crystal & space group & system & theory & remark & result \\
\hline
ZrTa$_2$ (10$\bar{1}$0) & P6$_3$/mmc, #194 & slab thickness = 9.6 Å & DFT-HSE06 & - & computed band gap 0.00 eV \\
GeSi$_3$ (0 0 1) & Pmmn, #59 & 10.9 Å thick hydrogen-passivated film & EV93 & - & ionization potential 4.72 eV \\
Nb$_3$B$_2$ & P4/mbm, #127 & Ti-on-Nb substitution (6-fold site), 1 out of 18 & DFT-PBEsol & - & substitution energy E$_{sub}$ 0.14 eV \\
orthorhombic beryllium silicon nitride & - & Mn-on-Si substitution, 1 out of 8 & DFT-PBEsol & doubtful: the cell isn't fully relaxed & total spin moment per cell 3 μB; maximum site-projected spin moment 2.330 μB \\
Ni2Zr3Ge4 & C2/m & (010) surface, 8.0 Å film & DFT-HSE06 & - & work function Φ 4.28 eV \\
TiNbMoCo (1 0 0) & Imm2, #44 & slab thickness = 9.6 Å & DFT-PBEsol & - & mean nearest-neighbour distance 2.492 angstrom; geometric slab thickness excluding atomic radii 8.211 angstrom; closest atom–atom distance 2.361 angstrom \\
Y$_2$In$_3$Al$_3$N$_8$ & P$\bar{4}$, #81 & neutral In-on-Al antisite defect (site 1 of 2), 32-atom supercell, elemental reference states & PET-OMat-S (machine-learned potential) & - & defect formation energy 3.02 eV \\
RhPtGe & F-43m & - & DFT-r2SCAN & - & DOS within ~0.4 eV of E$_F$ 0.364 states/eV per atom \\
Sn$_2$Ge$_6$S$_4$Te$_3$Se & Cm, #8 & - & DFT (LDA) & - & computed band gap 0.19 eV \\
Pt2AgB & R3m & - & DFT-PBEsol & - & lowest zone-center optical phonon frequency (negative if imaginary) 69.40 cm^-1 \\
RuIrCuAl (1 1 0) & P4mm, #99 & slab thickness = 10.1 Å & r2SCAN+D3(BJ) & - & DOS within ~0.2 eV of E$_F$ 0.744 states/eV per atom \\
Sc$_4$SbTeS$_3$ & Cm, #8 & - & DFT-r2SCAN & - & mean nearest-neighbour (NN) distance of tellurium for a coordination number of 4 2.885 angstrom; mean nearest-neighbour (NN) distance of sulfur for a coordination number of 4 2.626 angstrom \\
Fe$_2$Pt$_3$ (0 1 0) & Fdd2, #43 & slab thickness = 6.5 Å & DFT-PBEsol & - & computed band gap 0.00 eV \\
MgCd$_3$SeTe$_3$ & P3m1, #156 & - & r2SCAN-L & - & average electron effective mass 0.13 m₀ \\
SnSi$_{11}$ & C222, #21 & neutral Li at an interstitial site, 48-atom host supercell, Si-rich regime & DFT-r2SCAN & doubtful & defect formation energy 0.14 eV \\
Zr$_6$AlTe$_2$ & P31m, #157 & Br-on-Te substitution, 1 out of 6 & DFT-PBEsol & - & substitution energy E$_{sub}$ 1.50 eV \\
Pd$_2$NiTe$_6$ & P$\bar{3}$1m, #162 & - & r2SCAN+rVV10 & doubtful & DOS within ~0.2 eV of E$_F$ 0.402 states/eV per atom \\
ZnSnAsSb & Cc, #9 & Hg-on-Zn substitution, 1 out of 8 & DFT-r2SCAN & - & length of lattice vector a 8.663 angstrom; lattice parameter b 8.675 angstrom; lattice parameter c 7.475 angstrom; mean dopant–neighbour distance over the 4 closest atoms 2.704 angstrom; volume change per atom 1.486 % \\
PbBiPO5 & P-1 & Ge substituting for P, 1 in 6 & DFT-HSE06 & - & length of lattice vector a 5.932 angstrom; lattice parameter b 7.037 angstrom; lattice parameter c 7.031 angstrom; mean dopant–neighbour distance over the 4 closest atoms 1.756 angstrom; volume change per atom 0.160 % \\
Ti$_2$V$_3$Al & Amm2, #38 & - & DFT-r2SCAN & - & Debye temperature from elastic constants 453.4 K \\
Ba$_2$ThAg$_2$Se$_5$ & C2/m, #12 & - & DFT-HSE06 & - & E$_{form}$ -1.62 eV atom⁻¹ \\
ScNbPd$_6$ & P4/mmm, #123 & - & WC & - & DOS within ~0.4 eV of E$_F$ 0.477 states/eV per atom \\
CdMg$_4$O$_5$ & I$\bar{4}$, #82 & - & Hartree-Fock & - & median energy of optical transitions 19.63 eV \\
CdGePAs & I2$_1$2$_1$2$_1$, #24 & - & DFT-r2SCAN & - & computed band gap 0.66 eV \\
Ti$_6$InGaSe & F$\bar{4}$3m, #216 & - & WC & doubtful: it includes the strain energy of another functional's geometry & mixing energy relative to Ti$_6$Ga$_2$Se and Ti$_6$In$_2$Se in the Fm$\bar{3}$m structure 5.238 meV/atom \\
NiAlNO (1 0 1) & P4/nmm, #129 & slab thickness = 6.3 Å & DFT (LDA) & - & electron affinity (EA) 4.48 eV \\
Sr$_2$CaAu & Cmcm, #63 & Y-on-Ca substitution, 1 out of 6 & DFT-HSE06 & doubtful: it includes the strain energy of another functional's geometry & substitution energy E$_{sub}$ 0.49 eV \\
Nb$_2$In$_5$ & - & film with its surfaces parallel to the (100) planes, ~10 Å thick, outermost In replaced by Al & DFT-PBEsol & - & mean nearest-neighbour distance 2.834 angstrom; vertical distance between the top and bottom atoms 8.689 angstrom; substituent–host nearest-neighbor distance in the film 2.704 angstrom \\
Sc$_6$Te$_3$SeS$_2$ & C2/m, #12 & - & DFT-PBEsol & - & K$_0$ 84 GPa \\
Y$_4$Au$_4$Si$_3$Ge & Cm, #8 & - & DFT-r2SCAN & - & mean nearest-neighbour (NN) distance of silicon for a coordination number of 3 2.485 angstrom; mean nearest-neighbour (NN) distance of germanium for a coordination number of 3 2.550 angstrom \\
C16 Al$_2$Cu & - & Cd-on-Cu substitution, 6.25% Cd-doped & DFT-HSE06 & - & DOS within ~0.4 eV of E$_F$ 0.287 states/eV per atom \\
MnFeCoNi (1 0 0) & I$\bar{4}$m2, #119 & slab thickness = 5.2 Å & HSEsol & - & work function Φ 4.36 eV \\